Simulation summary

With r²SCAN, we obtain for an O atom (bonded to 4 Ga; 3.60 Å from the defect) at two interstitial H from a split H2 (charge 0; as one H on metal and a hydroxyl; the metals nearest to either H are Ga at 1.6 Å, Ga at 2.4 Å, Ga at 2.5 Å, Zn at 2.8 Å and Ga at 3.0 Å) in amorphous gallium-zinc oxide (5:1 Ga:Zn) (remark: not checked against measurements; a learned potential made the glass; with the core hole its sign may differ) an initial-state O 1s binding-energy shift (relative to its element's mean in the defect-free film) of -0.37 eV and an initial-state O 1s binding-energy shift (relative to the same atom without the defect) of -0.41 eV. Calculations on an O atom (bonded to 4 Ga; to 3 Ga without the defect; 2.36 Å from the defect) at interstitial H (charge -1; as H on metal; nearest metals Ga at 1.7 Å, Ga at 1.8 Å, Ga at 2.6 Å, Ga at 2.9 Å and Ga at 3.2 Å) in Ga2O3 in the amorphous phase with r²SCAN (remark: not checked against measurements; a learned potential made the glass; usually not the lowest form at this charge; without the cell's charged background, about 0.2 eV higher per unit of positive charge; with the core hole its sign may differ) yield an initial-state O 1s binding-energy shift (relative to its element's mean in the defect-free film) of -0.79 eV and an initial-state O 1s binding-energy shift (relative to the same atom without the defect) of -0.66 eV.